First-principles data

compound, system, method, mean Ce–O bond length to the ligand's carbonyl group [Å], d_avg(Ce–OH₂) [Å], number of hydrogen bonds accepted from the solute by outer-shell water molecules, no. of H-bonds accepted from outer H₂O
[Ce(C5H7O2)(H2O)6]³⁺(aq), "square antiprismatic, singlet, ligand bound by 2 carbonyl O; ligand, in any protonation state: acetylacetonate", B3LYP-D4/C-PCM with 12 explicit outer waters, 2.260, 2.459, 12, 2